Formula; Space group; System; Method; Remark; Relaxed work of separation W_sep (both surfaces combined) [J/m^2]
cubic iridium; Fm3̄m; (111) cleavage with Si replacing Ir atoms at the fracture plane, Si areal density 3.91 nm⁻², i.e. 1 per 4 in-plane primitive cells, uncharged cell, interlayer spacing 2.22 Å at the cut; RPBE on rescaled r2SCAN geometries; not checked against measurements; 3.79
cubic copper; Fm3̄m; (100) cleavage with Mn replacing Cu atoms at the fracture plane, Mn areal density 3.92 nm⁻², i.e. 1 per 4 in-plane primitive cells, uncharged cell, interlayer spacing 1.79 Å at the cut; r2SCAN; not checked against measurements; 3.39